CaSi(BO3)2 in R-3, #148, oxygen interstitial by r²SCAN with HSE06 band edges => transition level ε(-/2-) measured from the VBM 3.97 eV, transition level ε(-/2-) measured down from the CBM 3.89 eV